DFT (LDA) run on In3Ga2P5 (I-4m2, #119), +2.4% axial strain in the [100] direction finished: electron effective mass = 0.07 mₑ
HSE06@PBE run on CdZnTe2 (P-4m2, #115), -0.5% axial strain in the [100] direction finished: theoretical band-gap energy = 1.68 eV
DFT (LDA) run on Co2InSb (P2_1, #4), +1.5% axial strain in the [001] direction (remark: doubtful: the average over energy may be far from the value at the Fermi level itself, and can even change the other way) finished: electronic density of states near the Fermi level (within about 0.2 eV) = 0.629 states/eV per atom
PBE+D3(BJ) run on beta-InSe (P63/mmc) finished: lowest q = 0 optical phonon frequency ν_opt (minus sign if imaginary) = 17.28 cm-1